{"formula": "Ge3Se2S", "sg": "Amm2", "xc": "r²SCAN+rVV10", "electronic DOS in a window of about ±0.4 eV centered on the Fermi energy [states/eV per atom]": 0.085, "excess enthalpy over a mechanical mixture of Amm2 GeS and Amm2 GeSe [meV per atom]": 7.596}
{"formula": "MoW₄Ta", "sg": "No. 11", "case": "neutral W vacancy (V_W) (next to 3 Mo and 5 W), cell size N_atoms = 24", "xc": "r²SCAN-L", "electronic DOS in a window of about ±0.4 eV centered on the Fermi energy [states/eV per atom]": 0.606}
{"formula": "cubic titanium monocarbide", "case": "Cr-on-Ti substitution (Cr_Ti), 12.5% Cr doping", "xc": "HISS", "electronic DOS in a window of about ±0.4 eV centered on the Fermi energy [states/eV per atom]": 0.186, "spin polarisation near the Fermi level [%]": 50.51, "cell spin magnetic moment [μB]": 2.503, "largest atomic spin magnetic moment [μB]": 2.476}
{"formula": "Sc2Ni3Sn2", "sg": "R3m", "case": "neutral Ni vacancy (8-fold site), 28-atom cell", "xc": "HSE06", "electronic DOS in a window of about ±0.4 eV centered on the Fermi energy [states/eV per atom]": 0.517}
{"formula": "ordered Hf₀.₅Zr₀.₅Si", "sg": "No. 26", "xc": "MS-PBEl", "electronic DOS in a window of about ±0.4 eV centered on the Fermi energy [states/eV per atom]": 0.280}
{"formula": "Hf₃S₅Te", "sg": "No. 156", "case": "Bi-on-Te substitution (Bi_Te), 1/4 substitution", "xc": "r²SCAN+SOC", "remark": "doubtful", "electronic DOS in a window of about ±0.4 eV centered on the Fermi energy [states/eV per atom]": 0.219}
{"formula": "In₂Pd₃S₂", "sg": "No. 166", "case": "neutral O interstitial defect (Oᵢ), cell size N_atoms = 28", "xc": "r²SCAN", "electronic DOS in a window of about ±0.4 eV centered on the Fermi energy [states/eV per atom]": 0.376}
{"formula": "In₂Pt₃", "sg": "No. 194", "case": "Sn-on-In substitution (Sn_In) (site 1 of 3), 1/16 substitution", "xc": "MS1", "electronic DOS in a window of about ±0.4 eV centered on the Fermi energy [states/eV per atom]": 0.214}
{"formula": "Al₂Pd", "sg": "No. 225", "case": "Ru-on-Al substitution (Ru_Al), 1/32 substitution", "xc": "PBEsol", "remark": "doubtful", "electronic DOS in a window of about ±0.4 eV centered on the Fermi energy [states/eV per atom]": 0.403}
{"formula": "Ga₉Au₂Cu₁₀Mg₃Ca₆", "sg": "No. 5", "case": "intermediate defect pair", "xc": "PBEsol", "electronic DOS in a window of about ±0.4 eV centered on the Fermi energy [states/eV per atom]": 0.464, "pair interaction energy (negative = attractive) [eV]": 0.025}
{"formula": "ZnCu₆Pt", "sg": "No. 123", "xc": "HISS", "electronic DOS in a window of about ±0.4 eV centered on the Fermi energy [states/eV per atom]": 0.211}
{"formula": "Zr₄N₃", "sg": "No. 2", "case": "C-on-N substitution (C_N) (site 1 of 2), 1/12 substitution", "xc": "HSEsol", "electronic DOS in a window of about ±0.4 eV centered on the Fermi energy [states/eV per atom]": 0.289}
{"formula": "Nb2W2S5Se3", "sg": "P1", "case": "Sb substituting for Se (site 3 of 3), 1 in 6", "xc": "r²SCAN+rVV10", "electronic DOS in a window of about ±0.4 eV centered on the Fermi energy [states/eV per atom]": 0.539}
{"formula": "Ru2O5", "sg": "C2/m", "case": "neutral O vacancy (site 2 of 3), 28-atom cell", "xc": "HSE06", "electronic DOS in a window of about ±0.4 eV centered on the Fermi energy [states/eV per atom]": 0.296}
{"formula": "Al₄NiRh₂", "sg": "No. 166", "case": "neutral Ni vacancy (V_Ni), cell size N_atoms = 28", "xc": "HSE03", "electronic DOS in a window of about ±0.4 eV centered on the Fermi energy [states/eV per atom]": 0.261}
{"formula": "Ag2In2GaSn3", "sg": "C222", "xc": "PBEsol", "electronic DOS in a window of about ±0.4 eV centered on the Fermi energy [states/eV per atom]": 0.378}
{"formula": "AlCu₅Pt₆", "sg": "No. 12", "case": "Mn-on-Cu substitution (Mn_Cu) (site 3 of 3), 1/15 substitution", "xc": "r²SCAN", "electronic DOS in a window of about ±0.4 eV centered on the Fermi energy [states/eV per atom]": 0.516, "spin polarisation near the Fermi level [%]": 2.71, "cell spin magnetic moment [μB]": 4.497, "largest atomic spin magnetic moment [μB]": 3.975}
{"formula": "Au2Ag2SnBi", "sg": "I4mm", "case": "neutral Sn-on-Bi antisite, 30-atom cell", "xc": "HSE06", "electronic DOS in a window of about ±0.4 eV centered on the Fermi energy [states/eV per atom]": 0.294}
{"formula": "Hf₆Sc₉As₂N₁₀", "sg": "No. 8", "case": "pair in the close arrangement", "xc": "BEEF-vdW", "electronic DOS in a window of about ±0.4 eV centered on the Fermi energy [states/eV per atom]": 0.343}
{"formula": "HfTa2MoC4", "sg": "I-4m2", "case": "Sn substituting for Ta (site 1 of 2), 6.25% Sn", "xc": "EV93", "electronic DOS in a window of about ±0.4 eV centered on the Fermi energy [states/eV per atom]": 0.350}
{"formula": "GaNiV", "sg": "No. 107", "case": "neutral vanadium antisite on the Ni site, cell size N_atoms = 27", "xc": "r²SCAN+rVV10", "remark": "doubtful", "electronic DOS in a window of about ±0.4 eV centered on the Fermi energy [states/eV per atom]": 0.658, "spin polarisation near the Fermi level [%]": -5.05, "cell spin magnetic moment [μB]": 3.675, "largest atomic spin magnetic moment [μB]": 1.619}
{"formula": "Ti2WTa2C5", "sg": "R3m", "case": "neutral C interstitial, 40-atom cell", "xc": "HISS", "electronic DOS in a window of about ±0.4 eV centered on the Fermi energy [states/eV per atom]": 0.164}
{"formula": "In₃Ni₂", "sg": "No. 164", "case": "Au-on-Ni substitution (Au_Ni), 1/12 substitution", "xc": "HSE06", "electronic DOS in a window of about ±0.4 eV centered on the Fermi energy [states/eV per atom]": 0.257}
{"formula": "SnMnAgSe₄", "sg": "No. 74", "case": "Ni-on-Ag substitution (Ni_Ag), 1/4 substitution", "xc": "PBEsol", "remark": "doubtful", "electronic DOS in a window of about ±0.4 eV centered on the Fermi energy [states/eV per atom]": 0.476, "spin polarisation near the Fermi level [%]": 0.98, "cell spin magnetic moment [μB]": 10.39, "largest atomic spin magnetic moment [μB]": 3.073}